1. rock-salt TiN: RPBE (remark: without LO-TO splitting) highest-frequency Γ mode without LO–TO splitting 488 cm^-1